formula	symmetry	case	functional	remark	result
InP	F-43m	antiphase boundary on (110), after sliding sideways from the ideal structure, with 2×10²⁰ free electrons per cm³	r2SCAN	not checked against measurements	fault energy 466 mJ/m²
ZnTe	F-43m	antiphase boundary on (110), after sliding sideways from the ideal structure, under 3% tensile strain along the plane's normal, counting the work against that constant stress	PBEsol on r2SCAN geometries	not checked against measurements	fault energy 1052 mJ/m²
SiC	F$\bar{4}$3m	ISF lying in the (111) plane, n = 10×10²⁰ cm⁻³	HSE06 on r2SCAN geometries	not checked against measurements	fault energy 70.2 mJ/m²
InAs	F-43m	intrinsic stacking fault on (111), under 2% tensile biaxial strain in the plane	LDA on r2SCAN geometries	not checked against measurements	fault energy 43.4 mJ/m²
Cu3Au	Pm-3m	superlattice extrinsic stacking fault on (111), with a shift of 1/3[-1-12] on each of two neighbouring planes	PBEsol on r2SCAN geometries	the same calculation in r2SCAN missed its lab check	fault energy 49.2 mJ/m²
BN	F$\bar{4}$3m	(111) nanotwin three interplanar spacings thick, both interfaces combined	HSE06 on r2SCAN geometries	not checked against measurements	fault energy 190 mJ/m²
ZnO	P63mc	inversion domain boundary of the type IDB* on (10-10), under 3% compressive strain along the plane's normal, counting the work against that constant stress	HSE06 on r2SCAN geometries	not checked against measurements	fault energy 187 mJ/m²
ZnSe	F$\bar{4}$3m	(110) antiphase boundary, after in-plane rigid-body translation from the ideal structure, 3% tensile strain normal to the plane, including work against the constant stress	HSE06 on r2SCAN geometries	not checked against measurements	fault energy 1929 mJ/m²
GaP	F-43m	intrinsic stacking fault on (111), with 10×10²⁰ free electrons per cm³	LDA on r2SCAN geometries	not checked against measurements	fault energy 29.6 mJ/m²
GaN	F$\bar{4}$3m	ISF lying in the (111) plane	r2SCAN	-	fault energy -52.0 mJ/m²; fault energy before relaxation -51.6 mJ/m²
Ru	P6$_3$/mmc	I$_1$ stacking fault on (0001), ε$_∥$ = +2% (biaxial, in-plane, tension positive)	LDA on r2SCAN geometries	not checked against measurements	fault energy 391 mJ/m²
BP	F$\bar{4}$3m	(112) antiphase boundary, averaged over two nonequivalent interfaces	LDA on r2SCAN geometries	not checked against measurements	fault energy 999 mJ/m²
GaSb	F$\bar{4}$3m	CTB on (111), ortho-twin, ε$_∥$ = −2% (biaxial)	PBEsol on r2SCAN geometries	not checked against measurements	fault energy 15.1 mJ/m²
CdS	P6$_3$mc	I$_1$ stacking fault on (0001), ε$_∥$ = +2% (biaxial, in-plane, tension positive)	r2SCAN	not checked against measurements	fault energy 9.3 mJ/m²
intrinsic stacking fault parallel to (111) in randomly alloyed cubic (zinc-blende) Cd$_{0.5}$Zn$_{0.5}$Te	-	no segregation	r2SCAN	this method missed its lab check	fault energy 13.5 mJ/m²
(111) intrinsic stacking fault in a random fcc Ag$_{0.917}$Zn$_{0.083}$ alloy	-	no segregation	RPBE on r2SCAN geometries	the same calculation in r2SCAN missed its lab check	fault energy 8.1 mJ/m²
GaAs	F-43m	coherent twin boundary on (111), a rotation twin, under 3% tensile strain along the plane's normal, counting the work against that constant stress	LDA on r2SCAN geometries	not checked against measurements	fault energy 18.8 mJ/m²
AlSb	F-43m	shifted antiphase boundary on (110), after sliding sideways from the ideal structure	LDA on r2SCAN geometries	not checked against measurements	fault energy 517 mJ/m²
Ir	Fm$\bar{3}$m	ISF lying in the (111) plane, 2% in-plane biaxial compression	PBEsol on r2SCAN geometries	not checked against measurements	fault energy 401 mJ/m²
AlP	F$\bar{4}$3m	(110) antiphase boundary, after in-plane rigid-body translation from the ideal configuration	r2SCAN	not checked against measurements	fault energy 1168 mJ/m²
AlTi	P4/mmm	CTB on (111), ε$_∥$ = +2% (biaxial, in-plane, tension positive)	LDA on r2SCAN geometries	not checked against measurements	fault energy 54.4 mJ/m²
InSb	F$\bar{4}$3m	(111) nanotwin three interplanar spacings thick, both interfaces combined	r2SCAN	not checked against measurements	fault energy 33.4 mJ/m²; fault energy before relaxation 34.3 mJ/m²
MoSi$_2$	I4/mmm	(110) stacking fault, fault vector 1/4[1$\bar{1}$1], 2% in-plane biaxial compressive strain	r2SCAN	this method missed its lab check	fault energy 403 mJ/m²
Zn	P6$_3$/mmc	extrinsic stacking fault (ESF) on (0001)	r2SCAN	not checked against measurements	fault energy 196 mJ/m²; fault energy before relaxation 204 mJ/m²
the I2 stacking fault on (0001) in a random wurtzite Al0.833B0.167N alloy	-	without segregation	r2SCAN	this method missed its lab check	fault energy 192 mJ/m²
Cu3Pt	Pm-3m	superlattice extrinsic stacking fault on (111), with a shift of 1/3[-1-12] on each of two neighbouring planes	r2SCAN	this method missed its lab check	fault energy 90.5 mJ/m²
ZnS	F$\bar{4}$3m	CTB on (111), rotation twin, with 10×10²⁰ conduction electrons per cubic centimetre	HSE06 on r2SCAN geometries	not checked against measurements; the cell has little or no gap	fault energy 7.1 mJ/m²
AlRh	Pm$\bar{3}$m	(110) antiphase boundary, fault vector 1/2[1$\bar{1}$1], laterally relaxed away from the ideal geometry, at 2% biaxial tension in the fault plane	LDA on r2SCAN geometries	the same calculation in r2SCAN missed its lab check	fault energy 746 mJ/m²
(111) intrinsic stacking fault in a random fcc Ag$_{0.917}$Sn$_{0.083}$ alloy	-	no segregation	r2SCAN	this method missed its lab check	fault energy 1.9 mJ/m²
CdSe	F$\bar{4}$3m	embedded four-layer slab with hexagonal stacking on (111), both interfaces combined	HSE06 on r2SCAN geometries	not checked against measurements	fault energy -1.8 mJ/m²
(111) intrinsic stacking fault in a random fcc Cu$_{0.917}$Al$_{0.083}$ alloy	-	no segregation	PBEsol on r2SCAN geometries	the same calculation in r2SCAN missed its lab check	fault energy 2.3 mJ/m²
Sc	P6$_3$/mmc	I$_1$ stacking fault on (0001)	RPBE on r2SCAN geometries	not checked against measurements	fault energy 78.1 mJ/m²